formula; case; method; remark; net W growth per cycle at 200 °C [atoms/nm²]; net W growth per cycle at 300 °C [atoms/nm²]
thermal ALD of tungsten films on W(110) from WF6, with (CH3)3CNH2 as the second reactant; doses: 10 Pa for 2 s then 100 Pa for 10 s, with 5 s purges; a mean-field microkinetic model on optB88-vdW//rev-vdW-DF2 (worse than guessing on published processes); "this model missed its lab check; no growth of W, with solid WC favoured; that may be false, as this functional puts deposition too far uphill"; 0.00; 0.00